Relaxed structures from a DFT study of Ga on Al's site at the Sb core of the 30° Shockley partial in AlSb (F-43m)

They can include metastable forms and reference structures, such as a clean host or a free molecule. Learned potentials proposed many of the starting structures, and made any amorphous part.

The defect in the dipole's cell (Al287GaSb288, charge -1, net moment 1 μB), relaxed in r2SCAN:
576
Lattice="23.3494 -21.4254 1.0394 22.1577 21.4254 -0.9375 0 0 17.4789" pbc="T T T"
Sb 13.614 10.252 -0.401
Al 16.156 11.133 -0.262
Al 31.299 11.163 -0.329
Sb 18.728 6.683 -0.213
Sb 26.313 6.674 -0.178
Al 21.258 7.565 -0.176
Al 28.827 7.565 -0.236
Sb 21.234 10.241 -0.189
Sb 28.796 10.238 -0.239
Al 23.76 11.13 -0.183
Sb 16.184 13.815 -0.232
Al 18.724 14.699 -0.152
Al 26.291 14.703 -0.176
Al 18.791 4.007 -0.142
Al 26.385 4.001 -0.119
Sb 23.769 13.807 -0.142
Sb 18.792 17.374 -0.057
Sb 26.337 17.38 -0.088
Al 16.46 0.45 0.032
Al 24 0.436 0.038
Al 21.332 18.281 -0.027
Sb 13.971 -0.475 0.076
Al 14.096 -3.143 0.281
Al 29.268 -3.117 0.252
Sb 31.912 -7.561 0.421
Sb 11.613 -4.063 0.446
Sb 34.464 -3.909 0.416
Al 11.648 -6.725 0.476
Al 34.444 -6.613 0.524
Sb 9.134 -7.605 0.644
Al 6.701 -3.145 0.779
Al 37.025 -3.065 0.913
Sb 6.912 -0.463 0.961
Al 4.403 0.457 1.046
Sb 44.881 -0.464 1.189
Al 42.389 0.449 1.245
Sb 4.635 3.131 1.325
Sb 37.192 -0.405 1.372
Al 7.199 4.004 1.395
Sb 7.248 6.687 1.499
Al 37.579 4.079 1.619
Sb 37.622 6.74 1.657
Al 9.798 7.545 1.696
Sb 12.421 3.081 1.832
Sb 35.071 3.259 1.811
Al 32.587 7.628 1.805
Sb 32.567 10.289 1.831
Al 12.345 11.173 1.76
Al 14.955 3.998 1.949
Sb 14.906 6.679 1.867
Sb 30.095 6.683 1.939
Sb 17.43 10.246 1.936
Al 30.158 4.007 2.004
Sb 22.525 6.671 2.017
Al 17.443 7.566 1.958
Al 25.046 7.557 2.008
Sb 25.013 10.23 1.999
Al 19.965 11.131 1.994
Al 27.531 11.116 1.956
Sb 19.984 13.809 2.034
Sb 27.52 13.785 1.997
Sb 32.739 -0.453 2.117
Sb 20.07 3.114 2.064
Sb 27.653 3.109 2.069
Al 22.593 3.997 2.079
Al 22.514 14.702 2.053
Sb 22.574 17.379 2.147
Al 25.103 18.288 2.121
Sb 25.302 -0.459 2.216
Al 20.21 0.444 2.224
Al 27.811 0.436 2.179
Ga 12.724 0.457 2.212
Sb 17.695 -0.448 2.253
Sb 20.4 -18.297 2.401
Al 22.923 -17.392 2.366
Sb 22.994 -14.716 2.446
Al 22.991 -6.688 2.446
Sb 22.928 -4.015 2.37
Al 17.856 -3.119 2.386
Al 25.449 -3.13 2.378
Al 17.974 -13.804 2.506
Al 25.523 -13.824 2.459
Sb 17.978 -11.134 2.53
Sb 25.548 -11.146 2.485
Al 28.082 -10.264 2.533
Al 20.495 -10.248 2.483
Sb 20.471 -7.575 2.46
Sb 28.074 -7.585 2.5
Al 15.409 -6.694 2.535
Sb 15.354 -4.022 2.47
Sb 30.564 -4.012 2.478
Al 33.09 -3.076 2.531
Al 30.606 -6.689 2.581
Al 35.052 0.72 2.619
Sb 33.169 -11.181 2.689
Al 12.926 -10.253 2.654
Sb 12.897 -7.582 2.666
Sb 35.716 -7.554 2.741
Al 10.387 -3.282 2.697
Sb 10.4 -0.654 2.664
Al 7.874 -6.758 2.857
Sb 7.876 -4.101 2.943
Al 38.266 -6.7 2.982
Sb 38.325 -4.021 3.073
Al 40.888 -3.144 3.175
Sb 3.128 -0.453 3.221
Al 8.103 0.49 3.227
Al 0.622 0.454 3.292
Sb 41.145 -0.475 3.41
Al 38.649 0.397 3.511
Sb 8.474 3.124 3.609
Sb 38.803 3.098 3.752
Sb 11.072 6.617 3.918
Al 36.363 7.624 3.853
Al 11.065 3.91 3.957
Al 33.868 4.183 4.005
Sb 33.828 6.823 3.996
Al 13.606 7.552 4.029
Sb 13.612 10.249 3.972
Al 31.308 11.136 4.043
Al 28.831 7.567 4.13
Sb 28.796 10.237 4.131
Al 16.152 11.137 4.109
Sb 16.176 13.821 4.142
Sb 16.249 3.109 4.173
Sb 31.426 3.109 4.175
Al 18.783 3.998 4.231
Al 26.384 3.997 4.247
Sb 18.721 6.674 4.158
Sb 26.317 6.671 4.189
Al 21.252 7.559 4.195
Sb 21.23 10.235 4.18
Al 23.756 11.125 4.188
Sb 23.765 13.802 4.229
Al 18.717 14.701 4.222
Al 26.287 14.695 4.2
Al 31.52 0.412 4.327
Sb 23.872 3.107 4.271
Sb 18.778 17.378 4.323
Sb 26.33 17.373 4.288
Al 21.317 18.283 4.345
Sb 21.521 -0.454 4.397
Sb 29.021 -0.461 4.407
Al 16.402 0.442 4.424
Al 24.028 0.436 4.386
Sb 24.174 -18.292 4.542
Al 21.651 -3.125 4.541
Sb 13.869 -0.464 4.513
Al 19.146 -17.401 4.601
Al 26.715 -17.394 4.555
Sb 26.787 -14.715 4.643
Al 21.734 -13.825 4.637
Sb 24.261 -7.582 4.639
Al 19.203 -6.688 4.642
Sb 19.14 -4.016 4.566
Sb 26.732 -4.025 4.585
Al 29.256 -3.123 4.628
Sb 19.216 -14.721 4.673
Al 29.328 -13.831 4.715
Sb 21.753 -11.147 4.664
Sb 29.361 -11.146 4.732
Al 24.277 -10.257 4.665
Al 16.716 -10.25 4.722
Sb 16.691 -7.581 4.703
Al 26.79 -6.7 4.67
Al 14.087 -3.138 4.654
Sb 14.206 -11.143 4.808
Al 31.902 -10.255 4.849
Sb 31.916 -7.559 4.79
Sb 34.481 -3.907 4.781
Al 11.64 -6.734 4.887
Al 34.45 -6.613 4.89
Sb 11.608 -4.06 4.924
Sb 9.132 -7.627 5.024
Al 6.694 -3.157 5.169
Al 35.108 0.721 5.233
Al 37.063 -3.099 5.261
Sb 6.867 -0.475 5.376
Al 4.376 0.461 5.431
Sb 44.841 -0.459 5.56
Al 42.337 0.448 5.639
Sb 37.419 -0.473 5.719
Sb 4.625 3.134 5.702
Al 7.182 4.018 5.79
Sb 7.243 6.697 5.875
Al 37.604 4.082 5.951
Sb 37.629 6.742 6.013
Sb 35.113 3.236 6.133
Al 9.796 7.547 6.07
Al 12.343 11.174 6.131
Sb 12.39 3.036 6.217
Sb 14.895 6.659 6.241
Al 32.58 7.628 6.211
Sb 32.567 10.284 6.22
Al 14.936 3.971 6.327
Al 30.147 4.008 6.341
Sb 30.088 6.682 6.309
Al 17.434 7.554 6.328
Sb 17.425 10.235 6.303
Al 27.532 11.112 6.328
Sb 20.08 3.114 6.429
Sb 27.644 3.107 6.438
Al 22.601 3.998 6.447
Sb 22.528 6.671 6.384
Al 25.049 7.556 6.374
Sb 25.013 10.228 6.368
Al 19.96 11.122 6.363
Sb 19.98 13.799 6.401
Sb 27.518 13.781 6.372
Al 22.508 14.696 6.422
Sb 32.955 -0.392 6.472
Sb 22.563 17.372 6.512
Al 25.087 18.284 6.492
Sb 17.756 -0.459 6.576
Sb 25.272 -0.464 6.597
Al 20.256 0.444 6.564
Al 27.77 0.435 6.576
Al 22.914 -17.393 6.738
Sb 22.924 -4.018 6.739
Al 17.876 -3.13 6.746
Al 25.444 -3.133 6.748
Sb 20.388 -18.297 6.773
Sb 22.99 -14.715 6.816
Al 25.52 -13.821 6.828
Sb 20.47 -7.576 6.829
Al 22.988 -6.69 6.816
Sb 15.377 -4.037 6.822
Sb 30.588 -3.989 6.843
Al 12.635 0.403 6.766
Al 17.979 -13.803 6.87
Sb 17.979 -11.134 6.897
Sb 25.549 -11.142 6.854
Al 28.084 -10.257 6.907
Al 20.495 -10.248 6.851
Sb 28.082 -7.575 6.871
Al 15.428 -6.711 6.894
Al 30.617 -6.673 6.949
Al 33.12 -3.041 6.889
Al 12.942 -10.309 7.012
Sb 12.937 -7.655 7.012
Sb 33.167 -11.18 7.06
Sb 35.711 -7.553 7.114
Al 7.873 -6.763 7.232
Al 10.377 -3.274 7.198
Sb 7.865 -4.104 7.336
Al 38.258 -6.696 7.362
Sb 38.304 -4.014 7.469
Al 40.864 -3.132 7.554
Sb 3.089 -0.457 7.582
Al 0.603 0.459 7.645
Al 7.997 0.467 7.64
Sb 41.051 -0.454 7.815
Sb 10.373 -0.67 7.853
Al 38.547 0.478 7.962
Sb 8.457 3.106 7.985
Sb 38.782 3.153 8.135
Al 36.369 7.595 8.224
Al 11.055 3.914 8.332
Al 33.865 4.054 8.35
Sb 11.065 6.619 8.291
Sb 13.61 10.247 8.34
Sb 33.854 6.723 8.356
Al 13.602 7.551 8.399
Al 31.297 11.143 8.415
Sb 16.275 3.109 8.538
Sb 31.388 3.132 8.535
Sb 18.73 6.682 8.526
Al 28.826 7.556 8.503
Sb 28.793 10.227 8.502
Al 16.152 11.129 8.477
Sb 16.18 13.811 8.507
Al 31.601 0.47 8.616
Sb 23.874 3.106 8.643
Al 18.798 4.008 8.596
Al 26.386 3.998 8.619
Sb 26.312 6.67 8.561
Al 21.259 7.563 8.563
Sb 21.23 10.238 8.551
Al 23.756 11.125 8.558
Sb 23.758 13.8 8.6
Al 18.718 14.696 8.587
Al 26.278 14.693 8.571
Sb 29.093 -0.452 8.744
Sb 18.781 17.372 8.68
Sb 26.306 17.368 8.66
Al 21.317 18.28 8.711
Sb 14.107 -0.495 8.836
Sb 21.508 -0.455 8.775
Al 16.563 0.449 8.768
Al 24.012 0.434 8.767
Sb 24.168 -18.289 8.912
Al 26.707 -17.387 8.931
Sb 19.143 -4.02 8.938
Al 21.652 -3.126 8.911
Al 19.143 -17.392 8.977
Sb 19.211 -14.713 9.046
Sb 26.783 -14.71 9.014
Al 21.731 -13.82 9.008
Sb 21.753 -11.143 9.035
Al 24.277 -10.253 9.035
Sb 24.263 -7.577 9.009
Al 19.203 -6.693 9.014
Al 26.792 -6.693 9.039
Sb 26.738 -4.016 8.952
Al 14.137 -3.176 9.024
Al 29.267 -3.118 8.991
Al 29.327 -13.835 9.097
Sb 29.36 -11.149 9.107
Al 16.714 -10.261 9.093
Sb 16.692 -7.59 9.075
Sb 14.206 -11.169 9.186
Al 31.899 -10.256 9.22
Sb 31.911 -7.559 9.162
Al 11.689 -6.87 9.234
Sb 11.708 -4.243 9.247
Sb 34.464 -3.907 9.156
Al 34.444 -6.611 9.263
Sb 9.137 -7.629 9.394
Al 6.655 -3.139 9.543
Al 37.026 -3.063 9.652
Sb 6.716 -0.455 9.771
Al 4.26 0.477 9.818
Sb 44.855 -0.463 9.915
Al 42.369 0.451 9.977
Sb 37.197 -0.404 10.11
Sb 4.609 3.139 10.078
Al 7.187 3.987 10.178
Sb 7.241 6.675 10.254
Al 37.579 4.078 10.361
Sb 37.621 6.74 10.402
Al 9.791 7.544 10.445
Al 32.586 7.616 10.545
Al 12.343 11.172 10.5
Sb 12.442 3.065 10.566
Sb 35.071 3.258 10.551
Sb 14.912 6.679 10.606
Sb 32.571 10.274 10.572
Al 14.968 3.998 10.689
Al 30.157 4.002 10.745
Sb 30.093 6.677 10.68
Al 17.447 7.568 10.697
Al 25.051 7.56 10.747
Sb 17.429 10.246 10.675
Sb 25.017 10.233 10.738
Al 19.963 11.129 10.733
Al 27.535 11.119 10.695
Sb 27.529 13.789 10.735
Sb 10.445 -0.686 10.836
Sb 20.084 3.117 10.8
Sb 27.651 3.107 10.809
Al 22.602 4.002 10.816
Sb 22.531 6.675 10.755
Sb 19.976 13.806 10.774
Al 22.504 14.698 10.794
Sb 32.74 -0.452 10.859
Al 27.808 0.434 10.92
Sb 22.55 17.373 10.887
Al 25.071 18.283 10.865
Sb 17.782 -0.456 10.981
Sb 25.297 -0.458 10.958
Al 12.841 0.433 10.979
Al 20.27 0.448 10.957
Sb 20.391 -18.295 11.14
Al 22.912 -17.387 11.107
Sb 22.927 -4.014 11.111
Al 17.89 -3.129 11.123
Al 25.448 -3.129 11.117
Sb 22.988 -14.711 11.185
Al 17.973 -13.805 11.247
Al 25.517 -13.819 11.2
Sb 25.544 -11.142 11.225
Al 20.494 -10.248 11.224
Sb 20.47 -7.574 11.203
Sb 28.071 -7.582 11.242
Al 22.989 -6.688 11.187
Sb 15.397 -4.045 11.209
Sb 30.562 -4.01 11.219
Sb 17.977 -11.134 11.273
Al 28.079 -10.261 11.279
Al 15.434 -6.717 11.271
Al 30.604 -6.688 11.322
Al 33.089 -3.076 11.272
Sb 33.165 -11.182 11.43
Al 12.949 -10.323 11.397
Sb 12.95 -7.676 11.412
Al 10.426 -3.31 11.392
Al 35.055 0.719 11.359
Sb 35.715 -7.555 11.48
Al 7.882 -6.742 11.597
Al 38.264 -6.7 11.722
Sb 7.893 -4.08 11.679
Sb 38.322 -4.021 11.813
Al 40.885 -3.143 11.917
Al 8.175 0.391 11.909
Sb 3.02 -0.46 11.974
Al 0.546 0.462 12.038
Sb 41.147 -0.474 12.153
Al 38.651 0.398 12.254
Sb 8.514 3.049 12.342
Sb 38.8 3.099 12.496
Al 36.367 7.617 12.607
Al 11.088 3.902 12.695
Al 33.868 4.181 12.747
Sb 11.077 6.611 12.653
Sb 33.829 6.82 12.739
Sb 13.613 10.251 12.709
Al 13.609 7.554 12.765
Al 16.152 11.139 12.849
Al 31.31 11.139 12.778
Sb 16.274 3.116 12.908
Sb 31.425 3.108 12.917
Sb 18.732 6.683 12.896
Sb 26.319 6.672 12.929
Al 21.26 7.565 12.933
Al 28.832 7.568 12.87
Sb 21.234 10.24 12.919
Sb 28.798 10.238 12.869
Al 23.759 11.128 12.927
Sb 16.174 13.823 12.881
Al 26.286 14.7 12.934
Sb 23.873 3.109 13.013
Al 18.799 4.008 12.966
Al 26.384 3.998 12.988
Sb 23.766 13.803 12.966
Al 18.716 14.701 12.963
Sb 26.329 17.373 13.014
Sb 29.018 -0.46 13.149
Al 16.499 0.449 13.134
Al 24.032 0.438 13.136
Al 31.518 0.412 13.068
Sb 18.774 17.378 13.066
Al 21.312 18.283 13.091
Sb 14.023 -0.47 13.213
Sb 21.526 -0.451 13.158
Sb 24.157 -18.287 13.284
Al 19.142 -17.399 13.344
Al 26.698 -17.384 13.305
Sb 19.146 -4.015 13.319
Sb 26.728 -4.022 13.327
Al 21.656 -3.122 13.287
Sb 19.213 -14.719 13.417
Sb 26.779 -14.707 13.386
Al 21.731 -13.822 13.38
Sb 21.75 -11.144 13.407
Al 24.274 -10.255 13.407
Sb 24.258 -7.579 13.382
Al 19.205 -6.687 13.389
Al 26.786 -6.696 13.412
Al 14.116 -3.147 13.375
Al 29.254 -3.122 13.369
Al 29.326 -13.838 13.466
Sb 29.361 -11.15 13.475
Al 16.718 -10.25 13.469
Sb 16.695 -7.581 13.457
Sb 31.915 -7.559 13.53
Sb 34.481 -3.907 13.521
Sb 14.211 -11.153 13.577
Al 31.9 -10.256 13.59
Al 11.672 -6.777 13.582
Al 34.449 -6.613 13.63
Sb 11.658 -4.127 13.587
Sb 9.146 -7.624 13.754
Al 6.683 -3.126 13.896
Al 37.064 -3.099 14.002
Al 35.111 0.719 13.975
Sb 6.795 -0.445 14.063
Al 4.321 0.467 14.133
Sb 44.828 -0.46 14.328
Al 42.328 0.447 14.394
Sb 4.626 3.132 14.432
Sb 37.423 -0.474 14.463
Al 7.209 3.964 14.518
Sb 7.251 6.659 14.608
Al 37.604 4.082 14.699
Sb 37.629 6.742 14.768
Al 9.797 7.538 14.804
Sb 12.44 3.059 14.939
Sb 35.114 3.236 14.875
Al 12.343 11.172 14.869
Sb 10.303 -0.612 15.002
Sb 14.912 6.68 14.974
Sb 30.089 6.687 15.05
Al 32.581 7.636 14.95
Sb 17.433 10.247 15.042
Sb 32.567 10.293 14.959
Al 14.958 3.998 15.058
Al 30.147 4.011 15.082
Sb 22.531 6.675 15.125
Al 17.446 7.568 15.065
Al 25.052 7.561 15.114
Sb 25.018 10.234 15.107
Al 19.967 11.13 15.102
Al 27.536 11.123 15.064
Sb 19.986 13.806 15.14
Sb 27.531 13.794 15.102
Sb 32.956 -0.392 15.212
Sb 20.081 3.117 15.172
Sb 27.644 3.11 15.179
Al 22.601 4.001 15.188
Al 22.515 14.701 15.161
Al 25.102 18.286 15.224
Sb 25.269 -0.461 15.348
Sb 17.744 -0.448 15.347
Al 12.675 0.403 15.349
Al 20.246 0.447 15.325
Al 27.768 0.437 15.32
Sb 22.575 17.376 15.251
Sb 20.383 -18.297 15.516
Al 22.908 -17.391 15.482
Sb 22.923 -4.015 15.487
Al 17.87 -3.12 15.493
Al 25.442 -3.13 15.492
Sb 22.988 -14.713 15.558
Al 17.978 -13.8 15.615
Al 25.517 -13.819 15.572
Sb 17.978 -11.131 15.646
Sb 25.548 -11.14 15.595
Al 28.083 -10.255 15.646
Al 20.494 -10.246 15.597
Sb 20.467 -7.573 15.578
Sb 28.082 -7.573 15.609
Al 15.42 -6.695 15.641
Al 22.987 -6.688 15.56
Sb 15.37 -4.022 15.573
Sb 30.588 -3.989 15.583
Al 33.12 -3.041 15.629
Al 30.617 -6.673 15.688
Al 10.381 -3.134 15.739
Sb 33.167 -11.186 15.797
Al 12.935 -10.277 15.768
Sb 12.921 -7.617 15.771
Sb 35.711 -7.554 15.853
Al 7.883 -6.733 15.954
Sb 7.902 -4.076 16.035
Al 38.258 -6.696 16.103
Sb 38.305 -4.015 16.211
Al 8.22 0.408 16.248
Al 40.866 -3.134 16.299
Sb 3.123 -0.458 16.332
Al 0.628 0.456 16.4
Sb 41.052 -0.457 16.57
Al 38.549 0.475 16.709
Sb 8.498 3.067 16.716
Sb 38.784 3.148 16.879
Al 11.07 3.913 17.044
Sb 11.076 6.619 17.024
Al 36.364 7.615 16.971
Al 33.866 4.059 17.089
Sb 33.853 6.73 17.096
Al 13.608 7.557 17.132
Sb 16.265 3.117 17.278
Sb 31.39 3.135 17.274
Al 31.603 0.472 17.355
Sb 23.871 3.108 17.386
Sb 21.491 -0.452 17.534
Sb 29.096 -0.45 17.483
Sb 24.177 -18.29 17.648
Al 19.145 -17.393 17.72
Al 26.717 -17.391 17.662
Sb 24.265 -7.577 17.749
Sb 19.129 -4.012 17.688
Sb 26.74 -4.016 17.693
Al 21.642 -3.123 17.658
Sb 19.213 -14.715 17.788
Sb 26.788 -14.713 17.752
Al 21.733 -13.821 17.751
Al 29.333 -13.84 17.818
Sb 29.363 -11.153 17.838
Sb 21.755 -11.144 17.776
Al 24.279 -10.254 17.776
Al 16.708 -10.249 17.837
Sb 16.679 -7.577 17.824
Al 19.193 -6.685 17.759
Al 26.794 -6.692 17.778
Sb 14.195 -11.142 17.94
Al 31.901 -10.258 17.956
